Computed values

Q: What does DFT-PBEsol give for In on the Si site (In_{Si}) in β-silicon nitride (P6₃/m) (charge -3, In relaxed off the site, like an interstitial beside a vacancy) (remark: its small supercell probably lowers the symmetry)?
A: The d(In–N) for the nearest N atom among the neighbours of In and of its original site is 2.21 Å, the stretching constant k(In–N) for the nearest N among atoms neighboring In or its starting site is 5.8 eV/Å², the interatomic distance from In to each of its 2nd to 3rd nearest N among the neighbours of In and of its original site is 2.31 Å, the In–N stretching force constant for the 2nd to 3rd nearest N atoms among the neighbors of In and of its initial site is 3.1 eV/Å², the In–N distance (4th nearest N among the neighbors of In and of its original site) is 3.75 Å and the In–N stretching force constant for the 4th nearest N among the neighbors of In and of its initial site is -0.4 eV/Å².

Task: estimate the DFT-PBEsol result for In on Al's site in wurtzite AlN (P63mc) (neutral).
Answer: In-N bond length (3 nearest N atoms) 2.08 Å, In–N stretching force constant for the 3 nearest N neighbors 10.6 eV/Å², In–N distance (4th nearest N atom) 2.11 Å and k_stretch(In–N) for the 4th nearest N 8.8 eV/Å²